Within rev-vdW-DF2, the reaction Rh(cyclo[CH2CH2CHCHCH2CHCHCH])(Cp)* → Rh(Cp)* + cyclo[CH2CH2CHCHCH2CHCHCH]* on Rh(111) (remark: this method missed its lab check; a bond is so stretched that an adsorbate may be little more than its pieces; close to its periodic image, so may depend on the cell's size; DFT didn't follow the whole path; the saddle is mainly another motion than the bond's breaking) is found to have an activation energy from the adsorbed reactant of 0.95 eV. Within PBEsol on rescaled r2SCAN geometries, a free-standing 0.46 nm thick (111) film of W (Im-3m) (5-layer slab) (remark: not checked against measurements) is found to have an energy per atom relative to the bulk crystal at 0 K of 1.660 eV atom⁻¹ and an effective surface energy γ_eff at 0 K (excess energy per nominal area) of 3.85 J/m2. the gas-phase dissociative electron attachment e⁻ + SiCl2BrI → SiCl2Br⁻ + I was studied in CCSD(T)//ωB97X-D3(BJ) (remark: not checked against measurements), where its 0 K thermochemical limit for the reaction equals 0.02 eV. Within B2GP-PLYP-D3(BJ)//ωB97X-D3(BJ), the gas-phase dissociative electron attachment e⁻ + BCpCl2 → BCl2⁻ + Cp (remark: not checked against measurements) is found to have a 0 K thermochemical limit for the reaction of 2.42 eV. The H-vacancy pair (Hᵢ–Va(Ga)) in Ga1 N1 (total magnetic moment 1 μB for q = -1 and 0 μB for q = -2) was studied in DD-r2SCAN + one-dimensional multiphonon theory with HSE06 coupling (remark: other routes probably dominate; depends on where the coupling is taken; such values missed their lab check badly, and real capture can be far faster), where its σ_n (direct multiphonon, 300 K, q = -1) equals 5.1e-22 cm². Within B2GP-PLYP-D3(BJ)//ωB97X-D3(BJ), gaseous P(CF3) (name: (trifluoromethyl)phosphorus) (remark: not checked against measurements) is found to have a vertical ionization potential of 10.59 eV, an adiabatic IP (cation undergoes rearrangement) of 8.18 eV, a vertical electron affinity of 1.59 eV, an EA (adiabatic) of 1.77 eV and an E(neutral) − E(anion) at the anion's equilibrium geometry of 1.91 eV. Ir(acac)3 adsorbed on bare Ir(111) (molecular adsorbate, areal density 0.63 nm⁻²) was studied in rev-vdW-DF2, where its shortest O(adsorbate)-Ir(surface) bond length equals 2.04 Å. the product complex of the gas-phase protolysis RuF5 + N2H4 → Ru(NH2NH)F4 + HF (quartet) was studied in ωB97X-D3(BJ) (remark: spin-contaminated), where its d(Ru–F) for the bond broken by the reaction equals 3.72 Å, its Mayer bond order of the Ru–F bond broken in the reaction equals 0.00, its d(H–N) for the bond broken by the reaction equals 2.91 Å, its Mayer bond order of the H–N bond broken in the reaction equals 0.00, its Ru–N distance (bond formed in the reaction) equals 2.20 Å and its Mayer bond order of the new Ru–N bond made by the reaction equals 0.76.